Computed values

We ran r2SCAN on Ta5Pd2 (I4/mmm) and found that its reflectance (450 nm) is 52 %, its reflectance (550 nm) is 52 %, its reflectance (633 nm) is 48 % and its reflectance (650 nm) is 48 %.